DFT results

Q: What does RPBE + transition-state theory with a kT/h prefactor give for regular Al–O bond near the interface between amorphous InGaZn₄O₇ and amorphous Al₂O₃ on top of it (0.9 Å into the amorphous Al2O3 from interface 1, total charge 0, reaction: Al-O + H2 → Al-H + H-O) (remark: one path at one site in one model; the reactants have a lower arrangement; not checked against measurements)?
A: The base-10 logarithm of the zero-point-corrected forward rate in s⁻¹ at 125 °C is 2.2 and the base-10 logarithm of the zero-point-corrected forward rate in s⁻¹ at 400 °C is 6.8.

Q: What does r²SCAN+rVV10 give for HF/a-InGaZnO₄, clean amorphous surface (molecular adsorption, coverage 0.86 nm⁻²) (remark: one small patch, and a learned potential made the glass; at best metastable, as a reacted form is lower in r2SCAN+rVV10)?
A: The shortest interfacial F-Zn bond, adsorbate F to substrate Zn is 2.32 Å, the length of the shortest F-H···O H-bond, measured from the adsorbate H atom to the acceptor is 1.31 Å and the largest change in fluorine-hydrogen bond length on adsorption is 0.147 Å.

Q: What does ωB97X-D3(BJ) give for gaseous Mo(allyl)⁻ (quintet, anion of: (allyl)molybdenum) (remark: a ground state's spin is unsure)?
A: The minimum Mo–C distance between central atom and ligand is 2.092 Å and the longest Mo–C distance from the central atom to a ligand is 2.168 Å.

Task: estimate the RPBE//rev-vdW-DF2 result for the reaction Al(CH3CH(CH2)CH3)3* + ScCp2Cl* → Al(CH3CH(CH2)CH3)3Cl* + ScCp2* on Al/Sc-terminated Al3Sc(111) (remark: this method puts whole depositions too far uphill).
Answer: surface reaction energy ΔE, each adsorbate in its own cell 0.61 eV

Q: What does HSE06 on r²SCAN geometries give for Cd on Zn's site at the prismatic stacking fault on (11-20) in ZnO (zinc(II) oxide) (space group P6₃mc) (displacement vector 1/2[11̄01], charge state 0) (remark: not checked against measurements)?
A: The segregation energy at the site closest to the fault plane (negative = bound) is -0.115 eV.

Q: What does r²SCAN+rVV10//rev-vdW-DF2 give for Mo(C₂H₄)F₄ on Mo(110) (remark: the same calculation in rev-vdW-DF2 missed its lab check; some starts fell apart, so it may be short-lived)?
A: The reaction energy to form it from solid molybdenum and gaseous CH₄, HF and H₂ is -3.38 eV.

Task: estimate the a collision-limit estimate on ωB97M-V//PBE0-D3(BJ) with Lindemann falloff result for the gas-phase reaction Ni(Me-amd)2 → Ni(Me-amd) + Me-amd (Me-amd: N,N'-dimethylacetamidinate) (remark: not checked against measurements; unsure, as CCSD(T) disagrees).
Answer: log10 of an upper bound on the rate constant in s⁻¹ at 300 °C, in 100 Pa of N₂ -10.5

Task: estimate the scalar-relativistic r²SCAN result for the niobium–indium neutral-atom pair in isolation (for the lowest-energy unrestricted determinant found).
Answer: total spin squared ⟨S²⟩ at an interatomic distance of 2.4 Å 12.01

Q: What does DFT-PBEsol give for randomly placed Hf vacancies in HfAl (space group Cmcm) (12% of Hf sites, equivalent to 6.2 per 100 total lattice sites)?
A: The typical spacing from one hafnium atom to the closest other hafnium atom is 3.12 Å, the typical separation of Hf from its nearest Al neighbour is 2.83 Å and the typical spacing from one aluminum atom to the closest other aluminum atom is 2.60 Å.

Task: estimate the ωB97X-D3(BJ) result for the gas-phase ligand-exchange TS for WCl₆ + SiH₂I₂ → WCl₅I + SiH₂ClI (on the singlet potential energy surface).
Answer: breaking W–Cl bond length 2.66 Å, bond order (Mayer) of the W–Cl bond undergoing cleavage 0.50, breaking Si–I bond length 2.71 Å, bond order (Mayer) of the Si–I bond undergoing cleavage 0.61, length of the developing tungsten–iodine bond 2.82 Å and MBO(W···I) for the bond being formed 0.78

Task: estimate the r²SCAN + Boltzmann transport with a constant mean free path result for Rh₃P₂ (space group P4̄m2) (crystal structure from r2SCAN) (remark: this method missed its lab check; the lattice has imaginary phonons at 295 K in one or more functionals).
Answer: ordinary Hall coefficient for B ∥ a and ω_cτ ≪ 1 at 295 K (R_H < 0 for electrons) 1.29 ×10⁻¹⁰ m³/C, R_H (ordinary, B → 0, B ∥ c, T = 295 K, negative if electron-like) -0.260 ×10⁻¹⁰ m³/C and ordinary Hall coefficient R_0 in the weak-field limit at 295 K, averaged over directions (negative for electron-like carriers) 0.777 ×10⁻¹⁰ m³/C

Task: estimate the ωB97M-V with measured sublimation enthalpies and rev-vdW-DF2's formation energy of the solid result for the reaction RhCp(CO)2(g) + 2 Al(CH3)2Cl(g) → RhAl(s) + Al(CH3)Cl2(g) + CpH(g) + 3/2 C2H2(g) + 2 CO(g) + 5/2 H2(g) (remark: this method missed its lab check).
Answer: heat of reaction at 298 K (ΔH) 2.81 eV

Task: estimate the B3LYP-D4/C-PCM result for the second intermediate in the aqueous cleavage of the Si-N bond of Si(SiH3)(NH2)2-NHSiH3 (a cluster model of silicon-rich nitride) by H3PO4 (3 further explicit waters, etchant at 1 mol/L, associative path; at this point: adduct).
Answer: d(Si–N) for the bond to the leaving group 1.734 Å, Si–O bond distance (new bond) 1.827 Å and entering group–reaction centre–leaving group bond angle 90 degrees

Task: estimate the DFT-PBEsol result for rutile-phase TiO₂ containing 1 In in place of Ti and 1 Cl in place of O per 8 formula units (lowest-energy configuration found, relaxed to zero stress, space group Cm, parent rutile axes with a ≤ b) (remark: the same calculation in PBEsol on the r2SCAN+rVV10 structure missed its lab check).
Answer: ion-clamped dielectric constant in the a direction 6.23, ion-clamped dielectric constant along b 6.14 and optical permittivity ε_∞ along c 7.15

Task: estimate the LAK result for monoclinic molybdenum ditelluride (after r2SCAN structural relaxation, unit cell with b < a < c) (remark: without dispersion, so weakly bound layers or chains may lie too far apart; its Fermi surface is small, so slight doping could change this greatly).
Answer: ⟨v_F⟩ 2.77 ×10⁵ m/s

Task: estimate the r²SCAN with spin–orbit coupling + Boltzmann transport with a constant mean free path result for TaMoN (space group P4/nmm) (crystal structure from r2SCAN) (remark: the same calculation in r2SCAN missed its lab check; the lattice has imaginary phonons at 295 K in one or more functionals; so anisotropic that a polycrystal's value can lie far from the mean).
Answer: ordinary Hall coefficient for B ∥ a and ω_cτ ≪ 1 at 295 K (R_H < 0 for electrons) -2.31 ×10⁻¹⁰ m³/C, R_H (ordinary, B → 0, B ∥ c, T = 295 K, negative if electron-like) -0.971 ×10⁻¹⁰ m³/C and ordinary Hall coefficient R_0 in the weak-field limit at 295 K, averaged over directions (negative for electron-like carriers) -1.86 ×10⁻¹⁰ m³/C